Computed values

[r2SCANh] SnSe2O6 [P21/c], +2.4% biaxial strain in the (100) plane, other dimensions held: calculated band gap = 4.53 eV
[DFT-HSE06] rhombohedral FeBiO3 [R3c], -2% biaxial strain in the (10-10) plane: calculated band gap = 3.44 eV
[DFT-HSE06] monoclinic AlInSTe [Pm]: calculated band gap = 1.28 eV
[PBE0-1/3] orthorhombic ScBr2I [Cmcm]: calculated band gap = 3.82 eV